DFT results

crystal, space group, system, theory, electronic density of states near the Fermi level (within about 0.2 eV) [states/eV per atom], degree of spin polarisation around EF [%], largest single-site spin moment (m_max) [Bohr magnetons]
PtNiCu2, "Cm, #8", "(010) face, 6.6-Å-thick slab", BLYP, 0.918, -43.27, 0.576